DFT results

When glide on (111) with slip vector 1/6[11-2] in boron nitride in F-43m (glide-set plane, n-type with a carrier density of 2×10²⁰ cm^-3) is calculated with PBEsol on r2SCAN geometries (remark: not checked against measurements), the unstable SFE with out-of-plane relaxation only is 3567 mJ/m² and the GSFE at full slip (normal relaxation only) is 188 mJ/m².

We ran RPBE on r2SCAN geometries on slip by 1/2[1-10] on (111) in Ag in Fm-3m (remark: not checked against measurements) and found that its γ_us (normal and lateral relaxation) is 83.8 mJ/m².